{"formula": "Sc5GeSeS4", "sg": "C2/m", "case": "+3.6% biaxial strain in the (010) plane", "xc": "MACE-MPA-0 (machine-learned potential)", "volume per atom [A^3/atom]": 21.5}
{"formula": "Cu₂Mo₅", "sg": "C2/m", "xc": "HSE06", "calculated electronic band gap [eV]": 0.00}
{"formula": "RuCaN₃", "sg": "Cmcm", "xc": "r2SCAN", "remark": "doubtful", "E_f [eV/atom]": -0.28}
{"formula": "AuCr₃", "sg": "Pm-3n", "case": "lattice parameters set to V₃Au values", "xc": "AM05", "electronic DOS in a window of about ±0.2 eV centered on the Fermi energy [states/eV per atom]": 1.302, "maximum local spin moment [μB]": 0.000}
{"formula": "InPbCsCl₆", "sg": "P312", "case": "+1.5% (0001) biaxial strain", "xc": "HSE06", "out-of-plane strain ε⊥ for the (0001) orientation [%]": -2.200}
{"formula": "ordered NbMo₀.₅W₀.₅O₅", "sg": "P-4m2", "xc": "PBEsol", "E_f [eV/atom]": -2.34}
{"formula": "Pd2VMo2Se10", "sg": "P-3m1", "xc": "r2SCAN+rVV10", "magnetization M [μ_B/atom]": 0.08}
{"formula": "Ti₅Ta", "sg": "P6/mmm", "xc": "LDA", "electronic DOS in a window of about ±0.2 eV centered on the Fermi energy [states/eV per atom]": 1.197}